DFT results

compound & system & theory & remark & core-level Mo 3d5/2 binding energy (from the Fermi level, calibrated to one measured line) [eV] & core-level Mo 3d5/2 binding-energy shift (relative to the substrate's own line) [eV] \\
\hline
clean Mo(110) surface & surface Mo atom (bonded to 10 Mo, and to 2 C of the adsorbate; 0.1 Å above the adsorbate-free surface's top heavy atom) beside intact adsorbed dicobalt hexacarbonyl tert-butylacetylene, adsorbed at an areal density of 0.65/nm² & RPBE ΔSCF on r2SCAN+rVV10 geometries & its lab check passed, but had no case like this; partly dissociated, with a bond stretched by over 18% & 227.71 & -0.18 \\